We ran r2SCAN meta-GGA on ScU2B3N3 in Cmcm and found that its E_form is -1.30 eV atom⁻¹.
We ran r2SCAN meta-GGA on ZrIr4Be in P4/nmm and found that its theoretical electronic band gap is 0.00 eV.
We ran HSE06 hybrid DFT on NaLi3(SO4)2 in P-3 and found that its theoretical electronic band gap is 7.94 eV.
We ran r2SCAN+rVV10 on NiVTe2 in Pmna and found that its ρ is 6.92 g/cm3, its E_hull (compound itself excluded from the hull) is 13 meV/atom, its cohesive energy (E_coh) is 4.12 eV atom⁻¹ and its density of states at the Fermi level is 0.20 per eV per atom.
We ran r2SCAN+U on SrMnHf2O6 in Pmc21 and found that its maximum local magnetic moment is 4.13 Bohr magnetons, its volume magnetization μ0M is 0.00 T and its energy by which FM order is favored over the best competing order is -8 meV per magnetic atom.
When BaAg4PbS4 in P-3m1 is calculated with HSE06 hybrid DFT, the atomic volume is 23.3 A^3/atom.
We ran r2SCAN+rVV10 on cubic perovskite lithium barium fluoride and found that its ρ is 5.38 g/cm3, its E_hull (compound itself excluded from the hull) is -38 meV/atom and its cohesive energy (E_coh) is 5.15 eV atom⁻¹. In the lab, it shows a density of 5.2 g/cm³.
We ran r2SCAN0 on LiBeCl3 in C2/m and found that its magnetic moment is 0.00 Bohr magnetons per atom.